| crystal | case | method | remark | ground-state Si partial charge from intrinsic atomic orbitals [e] |
|---|---|---|---|---|
| SiO2 on Si(001) (model 3) | Si atom (bonded to 1 H at 1.48 Å, 1 O at 1.75 Å and 2 Si at 2.29 to 2.33 Å; bonded to the added H; 1.8 Å into the Si from the interface) at a regular Si-Si bond with added H (charge +1; 1.1 Å into the Si from the interface) in a stack | HSE06 | one small model of the interface; the named bond stays whole, and another breaks | 0.43 |